Computed values

Q: What does DFT-r2SCAN give for a (100) slab of BaCaCdAs2 (Cmc21) (8.8 Å thick)?
A: The surface energy is 0.85 J/m^2.

Task: estimate the DFT-r2SCAN result for a (11-20) slab of Ir2InO6 (P-31m) (7.7 Å thick) (remark: doubtful: the cells may differ in a second way, such as a distortion that only some of them made, so their differences needn't come from the stated change).
Answer: surface energy 1.62 J/m^2

Task: estimate the DFT-HSE06 result for a (010) slab of HfNiSi3 (Cmmm) (10.1 Å thick) (remark: doubtful: it includes the strain energy of another functional's geometry).
Answer: surface energy 2.03 J/m^2

Task: estimate the DFT (LDA) result for a (100) slab of K2NaSbO4 (I-4) (12.2 Å thick) (remark: doubtful: it includes the strain energy of another functional's geometry).
Answer: surface energy 0.40 J/m^2

Q: What does DFT-HSE06 give for a (101) slab of YCu4Al2 (I4/mmm) (4.0 Å thick) (remark: doubtful: it includes the strain energy of another functional's geometry)?
A: The surface energy is 1.50 J/m^2.

Q: What does DFT-r2SCAN give for a (100) slab of Pt2NiZn (I4/mmm) (5.8 Å thick)?
A: The surface energy is 2.03 J/m^2.

Q: What does HISS give for the (100) surface of Sr4Au2N (I4/mmm) (12.6 Å film) (remark: doubtful: it includes the strain energy of another functional's geometry)?
A: The surface energy is 0.47 J/m^2.

Task: estimate the DFT-r2SCAN result for the (11-20) surface of BaSrMgPd (R3m) (9.1 Å film).
Answer: surface energy 0.47 J/m^2

Task: estimate the HISS result for a (10-10) slab of Zr3PtNi2Zn3 (P-62m) (6.0 Å thick) (remark: doubtful: it includes the strain energy of another functional's geometry).
Answer: surface energy 2.25 J/m^2

Q: What does MS0 give for a (11-20) slab of Cs2NaMnH6 (P-3m1) (6.2 Å thick) (remark: doubtful: it includes the strain energy of another functional's geometry)?
A: The surface energy is 0.23 J/m^2.

Q: What does r2SCAN+rVV10 give for a (001) slab of CoPt2 (I41/amd) (22.9 Å thick) (remark: doubtful: it includes the strain energy of another functional's geometry)?
A: The surface energy is 2.72 J/m^2.

Q: What does DFT-HSE06 give for a (110) slab of Sc2AsSb (P4/mmm) (16.9 Å thick) (remark: doubtful: it includes the strain energy of another functional's geometry)?
A: The surface energy is 0.55 J/m^2.